At the r2SCAN level, monoclinic Zn$_{3}$Ni$_{13}$Tm$_{6}$ (space group No. 12) (non-spin-polarized) shows a density of 9.73 g/cm³ and a states at Fermi level of 0.46 per eV per atom.
According to r2SCAN, hexagonal GeW$_{2}$AsSe$_{4}$ (space group No. 174) has a formation energy of -0.5 eV/atom.
At the HSEsol level, sodalite-type Al$_{6}$Ca$_{4}$O$_{13}$ shows a formation energy of -3.2 eV/atom.
According to HSE06, NaBa2Sm3Ag2O10 (space group Amm2) (remark: 4f levels left out) has a theoretical band gap of 2.2 eV.
According to r2SCAN, a neutral missing Ba atom (v$_{Ba}$) in tetragonal In$_{6}$IrBa (space group No. 123) has a change of the net moment by a vacancy of 0.00 μB.
According to r2SCAN, rhombohedral W$_{16}$Zr$_{8}$O$_{63}$Te (space group No. 146) has a density of 5.10 g/cm³, an energy above competing phases of 73 meV/atom and a cohesive energy of 6.63 eV/atom.
According to r2SCAN+rVV10, monoclinic NbTe$_{2}$ has an exfoliation energy of 28.8 meV/Å² and an exfoliation energy without the dispersion term of 10.0 meV/Å².
According to r2SCAN+rVV10, cubic ordered Mg$_{0.75}$Cd$_{0.25}$S (space group No. 221) has a theoretical band gap of 1.0 eV.